Computed values

DFT-PBE predicts that the (110) surface of CoCuAl2 (space group Cmme) (6.4 Å film) has a surface energy of 1.53 J/m2.
rev-vdW-DF2 predicts that a (112̄0)-oriented F₄KY surface (space group R3̄m) (5.9 Å thick film) has an electron affinity of 2.00 eV.
DFT-PBE gives a (112̄0)-oriented InO₄ScZn surface (space group R3m) (6.8 Å thick film) a calculated band gap of 1.93 eV.
DFT (LDA) gives a (001) film of RhCo (about 8 Å thick ({10-11} on the underlying hexagonal axes), with Ni for the outermost Co) a net magnetic moment of 0.85 μB/atom.